Computed values

| formula | space group | case | method | result | lab value |
|---|---|---|---|---|---|
| CuHgZnGaTe4 | I-4 | temperature: 900, bands: hse06, carriers: holes, doping: 19 | r2SCAN's bands fitted to HSE06's (with spin-orbit coupling) | input bandgap (HSE06+SOC) 0.92 eV | - |
| Fe2Pd3 | Cmcm | - | DFT-r2SCAN | formation energy -0.1 eV atom⁻¹ | - |
| alumina | R-3 | temperature: 300 | Boltzmann equation in PET-MAD, on a structure that the potential relaxed and DFT didn't | coherence (tunnelling) conductivity normalised to total κL at 300 K (BTE, MLIP force constants) 10.74 %; relative weight of the four-phonon channel in the scattering of phonons that carry heat, from MLIP-based Boltzmann transport at 300 K 3.8 %; phonon MFP at 50% of cumulative κL at 300 K from the Boltzmann transport equation with an MLIP 35.8 nm; κL along a at 300 K (MLIP, BTE) 12.83 W/mK; lattice thermal conductivity along the b axis at 300 K from the Boltzmann transport equation with a machine-learning potential 12.83 W/mK; κph ∥ c (300 K, BTE, ML potential) 11.10 W/mK | Al2O3 (corundum, R-3c): thermal conductivity = 0.3 W/(cm K) (in the basal plane, 298 K); Al2O3 (sapphire, R-3c): thermal conductivity = 40 W/(m K) (single crystal, along c, 298 K) |
| NbBeB | P6_3/mmc | - | DFT-r2SCAN | mass per unit volume 6.20 g/cm^3; E_compound − E_competing phases 12 meV atom⁻¹; E_coh 6.16 eV atom⁻¹; density of states at the Fermi level 0.12 per eV per atom | - |